Simulation summary

- Tl2SeBr6 in P21/c: r²SCAN+rVV10 mean Bader basin volume (Tl) 31.0 Å³, mean Bader basin volume (Se) 15.6 Å³, mean Bader basin volume (Br) 32.7 Å³